Computed values

Crystal & Symmetry & System & Functional & Result \\
\hline
Cs$_{2}$Cu$_{3}$NiF$_{10}$ & P-1 & - & r²SCAN+U & B$_{0}$ 46 GPa \\
Y$_{3}$RuGe$_{2}$ & Pnma & - & PBEsol & magnetization M 0.0 μB/atom \\
silver manganese fluoride (AgMnF6) & #2 & (10-1) face & r²SCAN+U & surface energy 0.3 J m⁻² \\
niccolite (nickel arsenide) & - & (11-24) surface plane, nonmagnetic calculation & r2SCAN & workfunction 4.9 eV \\
chalcopyrite NaPN$_{2}$ & - & - & diffusion Monte Carlo on cohesion (with LDA's fixed nodes) & E$_{coh}$ (DMC) 4.32 eV per atom \\
sulphotsumoite (Bi$_{3}$Te$_{2}$S) & - & - & rev-vdW-DF2 & formation energy from the elements -0.2 eV per atom \\
Pt$_{2}$SnSb$_{3}$ & P2$_{1}$ & - & r2SCAN & average volume per atom 23 Å3/atom \\
Ga2Ti7O6 & C2/m & - & r2SCAN & density ρ 5.34 g/cm3; signed distance to the hull of all other phases (positive above) -12 meV atom⁻¹; cohesive energy per atom 6.05 eV per atom; electronic DOS g(E$_{F}$) 0.33 per eV per atom \\
Rb$_{2}$KSbF$_{6}$ & Fm-3m & - & AFQMC on cohesion (with the RPA's size correction) & cohesive energy from auxiliary-field quantum Monte Carlo 3.771 eV per atom; correlation fraction of the cohesive energy (E$_{coh}$^corr/E$_{coh}$) 38 % \\
Tm$_{6}$IO$_{12}$ & R-3 & - & r2SCAN & shear modulus 77 GPa; elastic modulus (E) 200 GPa \\
Pm$_{3}$Nb$_{2}$N$_{6}$ & I4/mmm & - & r2SCAN & B$_{0}$ 177 GPa \\
Ca$_{3}$Ga$_{3}$TaSi$_{2}$O$_{14}$ (CTGS) & P321 & - & the RPA on formation and cohesion (on r²SCAN's orbitals) & RPA cohesive energy 5.73 eV per atom; formation energy in the random phase approximation -2.93 eV per atom \\